| Crystal | Symmetry | Case | experiment | Theory | Result |
|---|---|---|---|---|---|
| YPtCd2 | Pmmn, orthorhombic | nonmagnetic calculation | - | DFT (r2SCAN) | density 9.76 g/cm³; cohesive energy 3.66 eV/atom; states at Fermi level 0.57 per eV per atom |
| cristobalite-type AlPO4 | I-4 | - | AlPO4 (phase not stated): density 2.6 g/cm³ (298 K) | DFT (PBE) | density 2.10 g/cm³; energy above competing phases -99 meV/atom; cohesive energy 5.86 eV/atom |
| BeCO3 | P63/m, hexagonal | - | - | r2SCAN+rVV10 | density 2.27 g/cm³; energy above competing phases 143 meV/atom; cohesive energy 5.98 eV/atom |
| Heusler Ru2MnGa | Fm-3m, cubic | - | - | DFT (r2SCAN) | density 10.26 g/cm³; cohesive energy 5.00 eV/atom; states at Fermi level 0.43 per eV per atom |
| HfZrO2S2 | R-3m, rhombohedral | - | - | r2SCAN+rVV10 | density 6.09 g/cm³; energy above competing phases 67 meV/atom; cohesive energy 6.87 eV/atom |
| Sr2BiI2 | R-3m, rhombohedral | - | - | r2SCAN+D3 | density 5.01 g/cm³; energy above competing phases 116 meV/atom; states at Fermi level 0.35 per eV per atom |
| Hf2IBr3 | Cm, monoclinic | - | - | r2SCAN+rVV10 | density 7.41 g/cm³; energy above competing phases 62 meV/atom; cohesive energy 4.40 eV/atom |
| Hf3InC | Pm-3m, cubic | - | - | DFT (r2SCAN) | density 12.07 g/cm³; energy above competing phases 111 meV/atom; cohesive energy 6.36 eV/atom; states at Fermi level 0.41 per eV per atom |